Computed values

formula, symmetry, case, method, result, lab value
tetragonal Sc4AsS3, "I4/mmm, No. 139", -, r²SCAN, calculated bandgap energy 0.00 eV, -
antifluorite Rb2Te, -, -, HSE06, calculated minimum direct band gap 2.93 eV, -
monoclinic Cu3SiO4, "C2, No. 5", -, HSE06, maximum local magnetic moment 0.70 μB; magnetic polarization J 0.00 T; energetic preference for ferromagnetism over the lowest-lying alternative ordering -2 meV per magnetic atom, -
Bi2FeGaO6, R3, -, r²SCAN, formation energy -1.55 eV/atom, -
rhombohedral chromium aluminum carbide (Cr5Al2C3), "R-3m, No. 166", -, the RPA on formation and cohesion (on r2SCAN's orbitals), E_coh (RPA) 4.70 eV/atom; E_f (RPA) -0.11 eV/atom, -
triclinic lithium tin oxide (Li6Sn2O7), "P-1, No. 2", (122)-oriented surface, r²SCAN, specific surface energy 0.86 J m⁻², -
trigonal calcium zinc nitride (CaZn2N2), "P-3m1, No. 164", -, AFQMC on cohesion (with the RPA's size correction), E_coh (AFQMC) 3.40 eV/atom; proportion of the cohesion energy arising from correlation effects 57 %, -
rhombohedral BiAlO3, R3c, -, r2SCANh, calculated minimum direct band gap 4.21 eV; calculated E_g (with SOC) 3.78 eV; crystal density 8.53 g/cm^3; formation energy ΔE_cp relative to the most competing phases 59 meV per atom, "density = 8.201 g/cm³ (perovskite, from unit-cell volume)"
Cd4TeS3, Pmn21, -, r2SCAN+rVV10, shear modulus of elasticity 15 GPa; modulus of elasticity in tension 41.3 GPa, -
B2 TiZn, Pm-3m, "double counting: fixed, bands: r2scan, kelvin: 600", "r2SCAN+DMFT at 600 K with a fixed double counting, paramagnetic", DMFT bandgap E_g in the PM phase 0.0 eV; DMFT mass enhancement 1.21; electronic specific heat coefficient γ per formula unit from dynamical mean-field theory 1.4 mJ/(mol K²); long-lived local magnetic moment (DMFT) 0.13 μB; equal-time local moment from DMFT 1.693 μB, -
orthorhombic SrCa(CO3)2, "Pmc21, No. 26", -, HSE06, calculated minimum direct band gap 6.37 eV, -
tetragonal iron nickel boride (Fe5NiB2), "I4/mcm, No. 140", -, r²SCAN, magnetic moment 1.64 μB/atom, -